rock-salt tin arsenide, at 1 GPa / PBEsol (remark: without LO-TO splitting) / top zone-centre optical mode: 101 cm^-1
monoclinic Au5Ta [C2/m, no. 12], at 6 GPa / EAM (force field) (remark: doubtful: it relaxed to a cell whose proportions differ from the given one's by over 8%; without LO-TO splitting) / top zone-centre optical mode: 138 cm^-1
Pb2S3 [R-3m], on the lattice of Sn2S3 / LDA (remark: without LO-TO splitting) / top zone-centre optical mode: 257 cm^-1
monoclinic As4Se5 [P21/m, no. 11], at 6 GPa / HSE06+D3(BJ) (remark: without LO-TO splitting) / top zone-centre optical mode: 286 cm^-1
tetragonal Zn2FePd3 [P4/mmm, no. 123], on the lattice of Pd3FeCu2 / HSE06 (remark: doubtful: the run may have ended in a false, metastable or unconverged electronic or spin state; without LO-TO splitting) / top zone-centre optical mode: 236 cm^-1
BeO [P42/mnm], -2% uniaxial strain along [110] / PET-MAD-S 1.6 (machine-learned potential) (remark: without LO-TO splitting) / top zone-centre optical mode: 1000 cm^-1 [measured: unstrained BeO (bromellite, P63mc): highest zone-centre phonon = 1097 cm⁻¹ (Raman)]
tetragonal WTaO4 [P-421m, no. 113] / PBEsol (remark: without LO-TO splitting) / top zone-centre optical mode: 742 cm^-1
tetragonal NbTi4C4 [I4/m, no. 87] / MACE-MPA-0 (machine-learned potential) (remark: without LO-TO splitting) / top zone-centre optical mode: 661 cm^-1